Crystal  Symmetry  Case  measured  Method  Remark  ε_s
β-quartz silica  -  +2.4% biaxial strain parallel to (0001)  unstrained SiO2 (amorphous, fused silica): static permittivity 3.75 (293 K)  DFT-PBE  -  5
body-centered tetragonal zinc oxide  -  +2% biaxial strain parallel to (001)  unstrained ZnO (P63mc): static permittivity 8.8 (longitudinal-mode transducer)  DFT-PBEsol  doubtful  10
PaYO4  I41/amd, tetragonal  +1.5% biaxial strain parallel to (001)  -  DFT-r2SCAN  -  24
CoVSi  F-43m, cubic  +2% biaxial strain parallel to (001)  -  DFT-PBEsol  doubtful  44
Al2CS  R3m, rhombohedral  -  -  DFT-PBEsol  -  11
WSSe  Pm  -  -  PBE+D3(BJ)  doubtful  13
w-boron nitride  -  uniaxial [11-20] strain of +3%  unstrained BN (cubic): static permittivity 7.1 (polycrystal, 298 K, hot-pressed compact of crystallites, infrared reflectivity oscillator analysis)  DFT-PBEsol  -  7
lithium hafnate (Li2HfO3)  C2/m, monoclinic  -  -  DFT (LDA)  -  16
B4As3Sb  Cm, monoclinic  -3% biaxial strain parallel to (001)  -  DFT-PBEsol  doubtful  11
ZnCdS2  P3m1, trigonal  +2% (0001) biaxial strain, out-of-plane dimension fixed  -  DFT-PBEsol  doubtful  10
Mg6Se5Te  P3m1, trigonal  -  -  DFT-PBE  -  8
MgCdSSe  P3m1  +3.6% uniaxial strain along [11-20]  -  DFT-PBEsol  -  9